DFT results

(001) orthorhombic Fe2CoPd surface [Cmcm, No. 63], 8.1-Å-thick slab / optB88-vdW (remark: doubtful: it includes the strain energy of another functional's geometry) / surface energy: 2.2 J/m^2